DFT results

formula, space group, method, formation enthalpy [eV per atom], observed
AgMg₂GaSe₄, I4̄2m, r2SCAN+rVV10, -1.0, -
thallium gallium telluride (TlGaTe₂), I4/mcm, r2SCAN, -0.5, -
lithium vanadium disulfide (LiVS₂), P6₃/mmc, r2SCAN+rVV10, -1.3, -
Re₂OsB₆, P6₃/mmc, r2SCAN, -0.4, -
zirconium carbosulfide MAX phase, P6₃/mmc, r2SCAN, -1.6, -
Tl₃TeO₆, R3, r2SCAN, -0.8, -
Cs₂CdBeAu₂Te₄, C222, r2SCANh, -0.7, -
Er₃Co₂Ge₄, C2/m, r2SCAN, -0.7, -
monoclinic strontium orthosilicate, -, r2SCAN, -3.3, formation enthalpy = -2329 kJ/mol (monoclinic)
CsB₃Se₅, P2₁/c, r2SCAN, -0.5, -
HfS3, P21/m, r2SCAN+rVV10, -1.4, -
CaHfO3, R3c, r2SCAN, -3.6, CaHfO3 (Pnma): formation enthalpy = -433 kcal/mol (298 K)
K₃SnBi₂, Cmcm, r2SCAN+rVV10, -0.3, -
V2ReMn, Fm-3m, r2SCAN, -0.3, -
OsPt2, P-3m1, optB86b-vdW, 0.1, -
silicon monoselenide (SiSe), C2/m, r2SCANh, -0.3, -
LiGdTi2O6, Cmc21, r2SCAN, -3.3, -
Cu₃Zn₅Al₃, R3m, r2SCAN, -0.1, -
AgHg₂GaTe₄, Pmn2₁, HSE06+D3, -0.2, -
antimony nitride (SbN), Pnma, r2SCAN+D4, 0.3, -
AgGa2AsS2, Cmc21, r2SCAN, -0.6, -
Cd3ZnS4, Pmn21, r2SCAN+rVV10, -0.8, -
boron oxyfluoride (BOF), Pca2₁, r2SCAN, -2.8, "B3O3F3 (phase not stated): formation enthalpy = -2454 kJ/mol (298.15 K, solution calorimetry)"
Li₃Pd₂H₇, I4/mmm, r2SCAN, -0.3, -